Calculated properties

PBEsol run on Hf4PdAl [I422] finished: frequency of the lowest Γ-point optical mode (negative values denote imaginary frequencies) = 61.78 1/cm
PBEsol run on LiICl2 [R-3m] (remark: doubtful: it relaxed to a cell whose proportions differ from the given one's by over 8%) finished: frequency of the lowest Γ-point optical mode (negative values denote imaginary frequencies) = -143.4 1/cm, average electronic part of the relative permittivity = 2.969, n∞ (orientational average) = 1.723, birefringence Δn (ne − no) = 0.499